{"formula": "rhombohedral HfSeHBr", "sg": "R3m, rhombohedral", "xc": "vdW-DF2", "electron band mass [m₀]": 0.76}
{"formula": "rhombohedral H4MnAs3NS6", "sg": "R3, rhombohedral", "xc": "r²SCAN", "electron band mass [m₀]": 0.98}
{"formula": "α-tetrathiafulvalene (C6H4S4)", "sg": "P21/c", "case": "+1% biaxial strain in the (001) plane", "xc": "r2SCAN+D4", "remark": "doubtful", "electron band mass [m₀]": 1.40}
{"formula": "Al7P4Sb3", "sg": "R3", "case": "-3% biaxial strain in the (11-20) plane, other dimensions held", "xc": "r²SCAN", "electron band mass [m₀]": 0.31}
{"formula": "monoclinic C4H7BrAtNS2", "sg": "Cc, monoclinic", "xc": "HSE06", "electron band mass [m₀]": 3.10}
{"formula": "rhombohedral CdPbCl6", "sg": "R-3, rhombohedral", "xc": "GGA-PBEsol", "electron band mass [m₀]": 0.45}
{"formula": "rhombohedral Li7TaO6", "sg": "R3, rhombohedral", "case": "(10-10) in-plane biaxial strain of +0.5%", "xc": "GGA-PBEsol", "remark": "doubtful", "electron band mass [m₀]": 2.40}
{"formula": "SrTe3", "sg": "P-421m", "xc": "WC", "electron band mass [m₀]": 0.33}